formula, system, theory, remark, result
gaseous MoO(Me-amd)2, "name: bis(N,N'-dimethylacetamidinato)oxomolybdenum", ωB97M-V//ωB97X-D3(BJ), -, Mo 4d AO contribution to the ionized MO (vertical ionization) 91 %; r_rms of the orbital vacated on vertical ionisation 1.4 Å
"fluorinated beta-Ga2O3(010), 11.6 F/nm²", "reaction GaCl* + F* + SiCl4(g) → GaCl2* + SiFCl3(g) at a top Ga atom (originally bonded to 3 F and 2 O), in-plane supercell area: 1.37 nm2", rev-vdW-DF2//r2SCAN+rVV10, "not checked against measurements; a state may be metastable; the surface is metastable, as it has a lower form", reaction energy of the ligand's uptake -0.53 eV
Ge-Ge scission by HF2⁻(aq) (Ge model cluster: GeH2(OH)-GeH3), "direct mechanism with no adduct intermediate, 3 additional explicit waters, etchant concentration 1 mol/L", PBE0-D3(BJ)/SMD//B3LYP-D4, this method missed its lab check; the vibrations don't confirm a saddle; ωB97M-V's barriers for Ge and SiGe are far above those from measured etch rates, Gibbs free energy barrier at 25 °C (largest rise from the reactants or any preceding minimum) 129.1 kJ/mol; log10 of the reaction rate per bond in 1/s from the Eyring equation at 25 °C with 1 M etchant -9.8
surface step CH3OH* + F* → CH3O* + HF* on an Mo(110) slab carrying 7.1 preadsorbed F atoms per nm², periodic surface cell of 1.12 square nanometres, RPBE//rev-vdW-DF2, "the layer rearranges into a higher form than its reference, and a lower one may exist", activation barrier from reactants adsorbed at infinite separation 0.32 eV; difference in gas-referenced transition-state energy between the covered and clean surfaces (covered − clean) 0.36 eV